DFT results

Within rev-vdW-DF2, the band of the symmetric C-H stretch of CH3 bonded to O (2 modes per cell) at the reacting site after the step O-H* + SiPh(OMe)3 → O-SiPh(OMe)2* + MeOH on α-cristobalite SiO2(101) with 4.9 single silanols per nm² (1.6 nm² cell) (remark: such values missed their lab check in r2SCAN+rVV10; the product may have lower forms) is found to have an intensity-weighted centroid of the harmonic frequencies of 2937 cm-1.
Within DFT-PBEsol, the band of the Si-H stretch of SiH bonded to three Si (2 modes per cell) at the reacting site before the step Si-H* + SiMe3Cl → Si-SiMe3* + HCl on H-passivated Si(100)-2×1 surface made up of H–Si–Si–H dimers (lateral cell size 1.2 nm²) is found to have an intensity-weighted centroid of the harmonic frequencies of 2095 cm-1.